DFT results

TASK on r²SCAN geometries predicts that C2/m β-Ga<sub>2</sub>O<sub>3</sub> with 8.33% Sc-for-Ga substitution (3.2×10²¹ dopants per cm³) (ordered neutral dopants, site CN = 6 (O neighbors), undoped-host lattice (r2SCAN), w/o SOC) (remark: not checked against measurements) has a relative conduction band velocity at E<sub>F</sub> assuming one electron per dopant (doped over undoped, with the dopant-array band-folding correction) of 0.93, a conduction-band unfolding weight at the nominal Fermi energy for one electron per impurity of 88 %, a Sc-projected weight of the conduction band at the E<sub>F</sub> expected for one electron per dopant of 5.9 % and a contribution of the replaced host atom to the conduction band before doping, at the Fermi level for one electron per dopant of 4.1 %.
DFT (r2SCAN) gives InGaZnO<sub>4</sub> (R3m) containing 3.1×10²¹ cm⁻³ of Ca_Zn defects (25% of Zn sites) (non-SOC calculation, crystal with distinct Ga and Zn layers, ordered array of charge-neutral dopants, undoped lattice constants from r2SCAN) (remark: not checked against measurements) a relative conduction band velocity at E<sub>F</sub> assuming one electron per dopant (doped over undoped, with the dopant-array band-folding correction) of 1, a conduction-band unfolding weight at the nominal Fermi energy for one electron per impurity of 94 %, a Ca-projected weight of the conduction band at the E<sub>F</sub> expected for one electron per dopant of 0.6 % and a contribution of the replaced host atom to the conduction band before doping, at the Fermi level for one electron per dopant of 1.9 %.
LAK on r²SCAN+rVV10 geometries predicts that hexagonal 2H-MoS<sub>2</sub> (P63/mmc) with S sites 1% occupied by P (3.7×10²⁰ dopants/cm³) (bulk layered compound, periodic impurities in the neutral charge state, lattice vectors from r2SCAN+rVV10 before doping, SOC off) (remark: not checked against measurements) has a doped-to-undoped band velocity ratio at the Fermi surface, corrected for supercell band folding of 0.96, an unfolded-band spectral weight at k<sub>F</sub> of 84 %, a proportion of the band's wavefunction weight on P sites at E = E<sub>F</sub> of 3.8 % and a wavefunction weight of the undoped band on the replaced atom at k<sub>F</sub> of 0.3 %.
LAK on r²SCAN geometries gives bulk GaAs (F-43m) in which 3.7% of the arsenic sites are occupied by silicon (impurity density 8.1×10²⁰ cm⁻³) (neutral dopants in a periodic supercell, undoped r2SCAN lattice parameters, without SOC) (remark: not checked against measurements) a doped-to-undoped band velocity ratio at the Fermi surface, corrected for supercell band folding of 1, an unfolded-band spectral weight at k<sub>F</sub> of 91 %, a proportion of the band's wavefunction weight on Si sites at E = E<sub>F</sub> of 5.6 % and a wavefunction weight of the undoped band on the replaced atom at k<sub>F</sub> of 2.6 %.